{"compound": "interfacial Ge dangling bond (Si₂Ge back-bonds) at SiO2 on unstrained Si0.5Ge0.5(001)", "system": "0.6 Å into the Si0.5Ge0.5 from interface 2", "method": "r²SCAN", "remark": "one site in one model; the same calculation in HSE06 failed its lab check on Si and SiC", "thermodynamic charge-state transition energy (0/-1) from the valence band top of Si0.5Ge0.5 [eV]": 0.26}